[r2SCAN+rVV10//rev-vdW-DF2] WH2Cp2 adsorbed on W(110) (remark: the same calculation in rev-vdW-DF2 missed its lab check on binding energies; some starts fell apart, so it may be short-lived): harmonic free energy of adsorption at 10 Pa (200 °C) = -4.25 eV, harmonic free energy of adsorption at 10 Pa (300 °C) = -3.96 eV, harmonic free energy of adsorption at 10 Pa (400 °C) = -3.68 eV
[HSE06 ΔSCF on r2SCAN+rVV10 geometries] clean (10-10) surface of AlN, Cl atom (in Cl3Si; bonded to Si; one of 2 alike) of reacted SiCl4 (split into Cl3Si (on Al and N) and Cl (on Al)), surface coverage 1.08 nm⁻² (remark: not checked against measurements; other products may be lower): core-level Cl 2p3/2 binding-energy shift (relative to Cl bonded to Si in gaseous SiCl4) = -1.83 eV
[PBEsol] SnS-type GeSe monolayer, -4% in-plane biaxial strain, relaxed starting from a polar phase (remark: not checked against measurements): 2D stress along the armchair axis (positive if tensile) = -3.29 N/m, 2D stress along the zigzag axis (positive if tensile) = -4.29 N/m
[r2SCAN on r2SCAN+rVV10 geometries] hydroxylated α-Al2O3(0001) (15.3 bridging OH/nm²): electronic dielectric constant (in the middle of a thin slab, along its normal) = 3.1
[LAK] Cr3Si-type Nb3Rh, r2SCAN-relaxed structure: product ρλ of resistivity and mean free path (constant mean free path) = 15.2 ×10⁻¹⁶ Ω m²
[HSE06] oxygen vacancy (V_O) in the vicinity of the Al2O3/Si(001) interface, interface 1: Al2O3/top Si(001) face, depth into amorphous Al2O3: 5.4 Å, site coordination: 4 Al (remark: one site in one model; shallow levels aren't counted; a lower structure may be missing): stable charge across the gap of Si = 2 e
[r²SCAN] HfO2 in the tetragonal P42/nmc phase, coherent with the (101) plane of the polar phase at 0% biaxial strain, in its own most stable orientation (remark: not checked against measurements): shortest edge of the pseudocubic cell = 5.030 Å, middle edge of the pseudocubic cell = 5.066 Å, longest edge of the pseudocubic cell = 5.208 Å
[HSE06 on r2SCAN geometries] amorphous InGaZnO4 (cooled at 270 K/ps), H atom (of a hydroxyl; nearest O at 0.976 and 2.23 Å; its O has Zn at 2.05 Å (which has 4 O), Ga at 2.06 Å (5 O), In at 2.59 Å (6 O)) at interstitial H (charge +1; as a hydroxyl; nearest metals Ga at 2.4 Å, Zn at 2.5 Å, Zn at 2.6 Å, In at 2.9 Å and Zn at 2.9 Å) (remark: such values missed their lab check, which had only other elements; a learned potential made the glass; includes a lasting rearrangement of the glass): quadrupole coupling C_Q of ²H = 0.267 MHz, field-gradient asymmetry η = 0.02
[RPBE//rev-vdW-DF2] the reaction SiBr2I* → SiBr2* + I* on Si-terminated ZrSi2(021) (axes c < a < b): activation barrier from the adsorbed reactant = 0.02 eV
[PBEsol] Gd-doped monoclinic ZrO2 (P21/c) with Gd on 6.25% of cation sites and charge-compensating vacancies on 1.56% of O sites, Zr30Gd2O63 SQS supercell, one configuration, matched to the polar phase's (111) plane at +1% biaxial strain, own lowest-energy orientation (remark: not checked against measurements): shortest edge of the pseudocubic cell = 4.977 Å, middle edge of the pseudocubic cell = 5.114 Å, longest edge of the pseudocubic cell = 5.321 Å
[PBEsol ΔSCF on r2SCAN+rVV10 geometries] NH2/NH-terminated β-Si3N4(0001) with 6.0 NH2 nm⁻² and 6.0 NH nm⁻², surface N atom (bonded to H and Si, and to Hf of the adsorbate; level with the adsorbate-free surface's top heavy atom) beside the adsorbed product of the step N-H* + N-HfCl3* → (N)2HfCl2* + HCl (earlier: HfCl4 binds at N-H and loses Cl as HCl), surface coverage 0.67 nm⁻² (remark: its lab check passed, but had no case like this; the product may have lower forms): core-level N 1s binding energy (from the vacuum level of the adsorbate-free surface, calibrated to one measured line) = 400.91 eV, core-level N 1s binding-energy shift (relative to the substrate's own line) = 0.36 eV
[PBE0-D3(BJ)//ωB97X-D3(BJ)] gas-phase InF2(NH2) fragmentation yielding InF2 and NH2 (remark: not checked against measurements): bond dissociation energy at 0 K = 2.75 eV
[r2SCAN + T-matrix and Boltzmann transport] zinc blende Ge0.5Si0.5, germanium-site cobalt, ordered host, 1×10²⁰ defects per cm³ in charge state -1, excluding free-carrier scattering (remark: this method missed its lab check on dopants that give free carriers; rough, as its electronic state depends on the k-points; the real, disordered material conducts heat much less well; rough, as its distortion may be an artifact of one k-point): reduction of the lattice thermal conductivity at 300 K = 73 %, added thermal resistivity at 300 K = 22 m K/kW
[PW6B95-D3(BJ)//ωB97X-D3(BJ)] the gas-phase protolysis RhCl(CO)2 + HI → RhI(CO)2 + HCl (remark: the same calculation in ωB97M-V missed its lab check on transition metals' reaction enthalpies): reaction enthalpy at 298 K = -31.6 kJ/mol
[rev-vdW-DF2] Si(111) with each topmost Si atom capped by a single H, band of the Si-H stretch of SiH bonded to three Si (3 modes per cell) at the reacting site after the step Si-H* + MoO2Cl2 → Si-MoO2Cl* + HCl, simulation cell of 1.2 nm² (remark: the product may have lower forms): mean length of the stretching bonds = 1.504 Å
[HSE06-D3(BJ)//r2SCAN+rVV10] NiCl2(10-14), reaction Ni* + 2 Cl* + N2H4(g) → Ni vacancy + NiCl2(N2H4)(g) at a top Ni atom (originally bonded to 5 Cl), cell area 1.44 nm² (remark: not checked against measurements): overall reaction energy per atom removed = 2.00 eV
[r2SCAN+rVV10] a-Si:H with C_H = 10 at.% (simulation cell: H12Si108), one H2O molecule (remark: not checked against measurements; a learned potential made the glass; for the intact gas, which may also react with the glass): solution energy at the lowest site (from the free gas, negative if bound, median over 5 cells) = -0.50 eV, solution energy at the lowest site with zero-point energy (from the free gas, negative if bound, median over 5 cells) = -0.46 eV
[r²SCAN] RhAl (Pm-3m), Cl at a vacancy trap on the Rh sublattice, Cl coordination: 8 Al + 5 Rh: Bader charge of Cl = -1.13 e, Bader volume of Cl = 17.3 Å³
[scalar-relativistic r2SCAN] an isolated pair of neutral F and Y atoms, lowest electronic state found, positive if the Y end is positive: dipole moment (0.45 Å apart) = 3.15 D, dipole moment (0.5 Å apart) = 3.08 D, dipole moment (0.6 Å apart) = 2.19 D, dipole moment (0.7 Å apart) = 0.15 D, dipole moment (0.8 Å apart) = -2.28 D, dipole moment (0.9 Å apart) = -2.97 D
[r²SCAN] interstitial H in non-crystalline In-Zn oxide of metal ratio In:Zn = 1:3, +1 charge, hydroxyl H on an O linked to Zn at 2.04, 2.05 Å and In at 2.21 Å, next O at 1.66 Å from H (remark: a learned potential made the glass; this method's wavenumbers just missed their lab check): harmonic O-H stretch wavenumber = 2962 cm-1, O-H bond length = 1.005 Å, Bader charge of H = 0.63 e
[CCSD(T)//ωB97X-D3(BJ)] the gas-phase dissociative electron attachment e⁻ + ZnCl2 → ZnCl⁻ + Cl (remark: not checked against measurements): thermochemical threshold energy at 0 K = 2.32 eV
[HSE06] wurtzite GaN, gallium-site rhodium, total magnetic moment 1 μB for q = +1 and 2 μB for q = 0 (remark: such values missed their lab check): emission width at 0 K (electron capture at charge +1) = 0.44 eV, emission width at 0 K (hole capture at charge 0) = 0.41 eV
[LAK with a full core hole on r2SCAN geometries] amorphous multicomponent oxide with In, Ga and Zn cations in a mole ratio of 1:2:1, O atom (of a hydroxyl; neighbours Ga at 1.85 Å (which has 4 O), In at 2.11 Å (6 O); H at 1.003 Å; 1.0 Å from the defect) at interstitial H (charge +1; as a hydroxyl; nearest metals Ga at 2.5 Å, Ga at 2.5 Å, In at 2.6 Å, Ga at 2.9 Å and Ga at 3.3 Å), broadening of 1 eV, energy axis shifted so the ZnO peak matches experiment (remark: such values missed their lab check; a learned potential made the glass): onset of the O K-edge absorption (where the cross-section reaches 0.25 Mb) = 533.63 eV, centroid of the O K-edge absorption (over 528 to 548 eV) = 540.03 eV, peak energy of the O K-edge absorption (1st of 3 peaks) = 534.9 eV, peak energy of the O K-edge absorption (2nd of 3 peaks) = 539.6 eV, peak energy of the O K-edge absorption (3rd of 3 peaks) = 544.3 eV
[ωB97M-V with measured sublimation enthalpies and rev-vdW-DF2's formation energy of the solid] the reaction Al(CH3CH(CH2)CH3)3(g) + Ir(CH2CHCH2)3(g) → IrAl(s) + 7 CH3CCH(g) + 7 H2(g) (remark: this method missed its lab check): reaction enthalpy at 298 K = 12.15 eV